First-principles data

V2P3O10 (space group P21/m, No. 11) by r²SCAN+U → density 3.37 g/cm³, ΔE vs. competing phases 17 meV/atom
Pd12Cu6Sb (space group R-3, No. 148) by r²SCAN+rVV10 → hyperbolic window width ΔE 0.00 eV, CIE 1976 a,b chroma 5, CIELAB lightness 82, colour coordinate a* 0.00, b* value 5, minimum principal-axis plasma energy ħω_p,min 3.63 eV
Sc11Ni4Al9 (space group Cmmm) by r2SCAN → magnetic moment per atom 0.00 μB/atom
ZrSn2Se4 (space group Pbam, No. 55) by r2SCAN → electronic contribution to the dielectric constant from r2SCAN 9.94